Cl on O's site in amorphous In-Ga-Zn oxide (In:Ga:Zn = 1:3:2) (at an O site originally bonded to Ga at 1.84 Å, Ga at 1.85 Å, Zn at 1.99 Å, Fermi level at the conduction band minimum, against ½Cl2 and ½O2) was studied in DD-PBE0 (remark: a learned potential made the glass; not checked against measurements; one site in one model; includes a lasting rearrangement of the glass), where its formation energy in charge state -1 equals 2.29 eV.